Computed values

m-HfO₂, interstitial Fe atom (Feᵢ), charge -1, spin 1/2, about C1 symmetry, nucleus: O with 4 Hf at 2.18 to 2.26 Å and 1 Fe at 2.20 Å, 2.2 Å from the atom with the most spin; DD-PBE0 on HSE06 geometries; ¹⁷O hyperfine coupling (Axx + Ayy + Azz)/3: -40.0 MHz; anisotropic ¹⁷O hyperfine coupling constant b (A∥ = a + 2b): -5.79 MHz; oxygen-17 quadrupole coupling constant (QCC): -1.14 MHz; N↑ − N↓ in the atom's Voronoi cell: 0.025 electrons
the reaction cyclo[C(C(CH3)2)CHCHC(CH2)CHCH]* + O* → cyclo[C(C(CH2)(CH3))CHCHC(CH2)CHCH]* + OH* on Ru(0001); harmonic transition-state theory on RPBE//rev-vdW-DF2 (remark: the barrier may be too low, as DFT didn't follow the whole path); log10 of the forward rate constant in s⁻¹ at 200 °C, per site at unit coverages: 1.5; log10 of the forward rate constant in s⁻¹ at 300 °C, per site at unit coverages: 3.6; log10 of the forward rate constant in s⁻¹ at 400 °C, per site at unit coverages: 5.0; log10 of the reverse rate coefficient in s⁻¹ per surface site at 300 °C, for unit coverages of the reacting species: 6.0
sinoite (Si₂N₂O), Si vacancy (VSi), q = 0; r2SCAN (remark: such values missed their lab check); initial-state N 1s BE shift vs. pristine bulk (one atom, 2.8 Å from defect center): 0.43 eV; initial-state O 1s BE shift vs. pristine bulk (one atom, 3.0 Å from defect center): -0.17 eV; initial-state N 1s BE shift vs. pristine bulk (one atom, 3.7 Å from defect center): -0.18 eV; initial-state N 1s BE shift vs. pristine bulk (one atom, 3.8 Å from defect center): -0.28 eV; initial-state N 1s BE shift vs. pristine bulk (one atom, 4.3 Å from defect center): -0.59 eV; initial-state N 1s BE shift vs. pristine bulk (one atom, 4.6 Å from defect center): -0.57 eV
amorphous In-Ga-Zn oxide (In:Ga:Zn = 1:3:6), Ga atom (neighbours O at 1.83, 1.83 and 1.86 Å; H at 1.63 Å; nearest metal Zn at 3.02 Å; 1.63 Å from the defect) at an O vacancy holding one H (charge +1; as H on metal; the missing O was bonded to 1 Ga and 2 Zn; nearest metals Ga at 1.8 Å, Zn at 1.9 Å, Zn at 2.3 Å, Zn at 2.6 Å and Ga at 3.3 Å); HSE06 on r2SCAN geometries (remark: such values missed their lab check; a learned potential made the glass); nuclear quadrupole coupling constant C_Q of ⁷¹Ga: -8.0 MHz; EFG tensor asymmetry: 0.30
amorphous In-Ga-Zn oxide (In:Ga:Zn = 1:1:4), O atom (bonded to 1 Ga and 2 Zn at 1.86 to 1.98 Å), defect-free, quenched sample 1; r2SCAN with semicore states (remark: such values missed their lab check; a learned potential made the glass); nuclear quadrupole coupling constant C_Q of ¹⁷O: 5.22 MHz
β-Si3N4 [P63/m], Sb on Si's site, charge 0, spin 1/2, about Cs symmetry, nucleus: Si with 4 N at 1.71 to 1.74 Å, 5.89 Å from the atom with the most spin, mean of 2 alike; r2SCAN on HSE06 geometries (remark: this charge is never the stable one; the isotropic part lacks core polarization); Fermi-contact hyperfine coupling a for silicon-29: -8.43 MHz; anisotropic ²⁹Si hyperfine constant b (A∥ = a + 2b): -0.54 MHz
the gas-phase dissociation Ir(acac)(C4H6) → Ir(acac) + 1,3-C4H6, acac: acetylacetonato, ligand: butadiene; PBE0-D3(BJ)//ωB97X-D3(BJ) (remark: not checked against measurements); bond strength (BDE, 0 K): 4.24 eV
gas-phase reaction Al(dmap)(CH3)2 → Al(dmap)(CH3) + CH3, dmap: 1-dimethylamino-2-propoxide; a collision-limit estimate on ωB97M-V//PBE0-D3(BJ) with Lindemann falloff (remark: not checked against measurements); log₁₀ kub (s⁻¹), upper bound at T = 300 °C and p(N₂) = 100 Pa: -16.1
Mo atom inserted into amorphous Zr₂Al₂O₇, averaged over the lowest-energy site in each cell; HSE06 on r2SCAN geometries (remark: not checked against measurements; a learned potential made the glass); (6+/5+) charge transition level above the VBM: 0.99 eV; (5+/4+) charge transition level above the VBM: 1.59 eV; (4+/3+) charge transition level above the VBM: 2.46 eV; (3+/2+) charge transition level above the VBM: 3.75 eV
polar Pca2₁ phase of HfO₂ with 6.25 cat.% Y and compensating vacancies on 1.56% of O sites, (111)-oriented film at +2% biaxial strain, single Hf₃₀Y₂O₆₃ special quasirandom structure; r2SCAN+rVV10; ECN of Y: 6.3; average bond length of Y: 2.271 Å; ECN of Hf: 6.6; average bond length of Hf: 2.138 Å; ECN of O: 3.3; average bond length of O: 2.143 Å
tetragonal molybdenum silicide MoSi₂ [I4/mmm], migration of the Ta interstitial; r2SCAN; magnetic moment of Ta at the transition state: 0.0 μB; transition-state relaxation volume: 32.3 Å^3; minimum Ta-Si distance at the transition state: 2.29 Å; minimum Ta-Mo distance at the transition state: 2.51 Å
bixbyite In₂O₃, Al dopant on an In site (AlIn), q = +1, S = 1/2, 6-fold coordinated In site with a mean O–In distance of 2.19 Å, approximate C2 symmetry; DD-PBE0 on HSE06 geometries; total net spin on aluminum atoms: -0.01 electrons; total net spin on indium atoms: -0.01 electrons; total net spin on oxygen atoms: 1.03 electrons
NiSi2 [Fm-3m], free-standing 1.26 nm thick (100) film, 9 atomic layers, both faces Si-terminated, 300 K, current along [011]; RPBE on rescaled r2SCAN geometries (remark: not checked against measurements); Sharvin conductance per unit width with EF shifted by -0.2 eV: 11.5 G₀/nm; Sharvin conductance per unit width with EF shifted by -0.1 eV: 12.0 G₀/nm; Sharvin conductance per unit width with EF shifted by +0.1 eV: 12.4 G₀/nm; Sharvin conductance per unit width with EF shifted by +0.2 eV: 12.1 G₀/nm
tetragonal intermetallic NbAl₃ [I4/mmm], migration of the F interstitial, at the highest-energy saddle point for 3D diffusion, F coordinated by 1 Al; r2SCAN; Bader charge on F: -1.02 e; Bader atomic volume of fluorine: 9.2 Å^3
gas-phase ion-pair formation e⁻ + AlMe2(CH2Ph) → AlMe2⁺ + CH2Ph⁻ + e⁻; PBE0-D3(BJ)//ωB97X-D3(BJ) (remark: not checked against measurements); thermochemical threshold Eth(0 K): 8.27 eV
a-InGaZnO (In:Ga:Zn = 3:1:2), In atom (bonded to 5 O; to 6 O without the defect; 2.37 Å from the defect) at an O vacancy (charge 0; the missing O was bonded to 4 In; nearest metals In at 1.7 Å, In at 2.1 Å, In at 2.2 Å, In at 2.4 Å and Ga at 3.4 Å); HSE06 on r2SCAN geometries (remark: such values missed their lab check, which had only other elements; a learned potential made the glass; includes a lasting rearrangement of the glass); ¹¹⁵In C_Q: 176 MHz